Formula & System & Method & Remark & Result \\
\hline
dissociation of adsorbed CCCC to adsorbed CCC and C on the Al termination of γ-TiAl(110) & - & rev-vdW-DF2 & this method missed its lab check; the surface itself rearranges & E$_{TS}$ − E$_{IS}$, with the adsorbed reactant as initial state 0.93 eV \\
H$_2$O* → OH* + H* on Rh(211) & - & rev-vdW-DF2 & this method missed its lab check & E$_{TS}$ − E$_{IS}$, with the adsorbed reactant as initial state 0.64 eV; E$_{TS}$ − E(gas-phase reactant) -0.01 eV \\
splitting of surface-bound SiHCl$_3$ into surface-bound SiCl$_3$ and one hydrogen adatom on the molybdenum/silicon-terminated (110) face of tetragonal MoSi$_2$ & - & optB88-vdW//rev-vdW-DF2 & the same calculation in rev-vdW-DF2 missed its lab check; the saddle is mainly another motion than the bond's breaking & E$_{TS}$ − E$_{IS}$, with the adsorbed reactant as initial state 0.16 eV; E$_{TS}$ − E(gas-phase reactant) -1.61 eV \\
CH$_3$CHC* → CH$_2$CHC* + H* on Mo(321) & - & rev-vdW-DF2 & this method missed its lab check & E$_{TS}$ − E$_{IS}$, with the adsorbed reactant as initial state 0.18 eV \\
the reaction CH3C(CH)C(CH2)(CH3)O* → CH3C(C)C(CH2)(CH3)O* + H* on Ru(0001) & - & optB88-vdW//rev-vdW-DF2 & the same calculation in rev-vdW-DF2 missed its lab check & E$_{TS}$ − E$_{IS}$, with the adsorbed reactant as initial state 0.11 eV \\
CH$_3$C(C)CH(ads) → CH$_3$CCH(ads) + C(ads) on mixed-terminated (Al/Sc) Al$_3$Sc(111) & - & r2SCAN+rVV10//rev-vdW-DF2 & the same calculation in rev-vdW-DF2 missed its lab check & E$_{TS}$ − E$_{IS}$, with the adsorbed reactant as initial state 1.42 eV \\
the reaction chain-C6* → 2 CCC* on Al-terminated Al3Ta(110) & chain-C6: a chain of bare carbon atoms & optB88-vdW//rev-vdW-DF2 & the same calculation in rev-vdW-DF2 missed its lab check & E$_{TS}$ − E$_{IS}$, with the adsorbed reactant as initial state 1.03 eV \\
COOH(a) → CO(a) + OH(a) on the iridium (211) surface & - & r2SCAN+rVV10//rev-vdW-DF2 & the same calculation in rev-vdW-DF2 missed its lab check & E$_{TS}$ − E$_{IS}$, with the adsorbed reactant as initial state 0.46 eV \\
fragmentation of surface-bound CCHCHCHCC into surface-bound CHCHCHCC and a carbon adatom on the (001) face of beta-Mo$_2$N terminated by molybdenum and nitrogen & - & rev-vdW-DF2 & this method missed its lab check & E$_{TS}$ − E$_{IS}$, with the adsorbed reactant as initial state 0.84 eV \\
surface dissociation step SiClI$_3$* + * → SiI$_3$* + Cl* on Ni/Si-terminated NiSi(111) & - & r2SCAN+rVV10//rev-vdW-DF2 & the same calculation in rev-vdW-DF2 missed its lab check; the path may rise further; a lower path, on which other bonds change too, may exist; only an estimate, as no saddle converged & E$_{TS}$ − E$_{IS}$, with the adsorbed reactant as initial state 0.43 eV; E$_{TS}$ − E(gas-phase reactant) -0.38 eV \\
Ta(CH$_2$)(CH$_3$)* → Ta(CH$_3$)* + CH$_2$* on Si-terminated TaSi$_2$(10-12) & - & r2SCAN+rVV10//rev-vdW-DF2 & the same calculation in rev-vdW-DF2 missed its lab check & E$_{TS}$ − E$_{IS}$, with the adsorbed reactant as initial state 1.16 eV \\
reaction Ti(C2H5)CpCl2* → TiCpCl2* + C2H5* on Al-terminated Al3Ti(110) & - & optB88-vdW//rev-vdW-DF2 & the same calculation in rev-vdW-DF2 missed its lab check; a bond is so stretched that an adsorbate may be little more than its pieces; the barrier may be far too high, as the path may not begin at the reactant's lowest pose & E$_{TS}$ − E$_{IS}$, with the adsorbed reactant as initial state 0.85 eV \\
WHCl$_4$* → WCl$_4$* + H* on W(110) & - & RPBE//rev-vdW-DF2 & - & E$_{TS}$ − E$_{IS}$, with the adsorbed reactant as initial state 0.54 eV \\
the reaction star-C4* → CCC* + C* on Si-terminated NiSi2(111) & star-C4: three bare carbon atoms around a fourth & r2SCAN+rVV10//rev-vdW-DF2 & the same calculation in rev-vdW-DF2 missed its lab check; the surface itself rearranges; the barrier may be far too high, as the path may not begin at the reactant's lowest pose & E$_{TS}$ − E$_{IS}$, with the adsorbed reactant as initial state 0.68 eV \\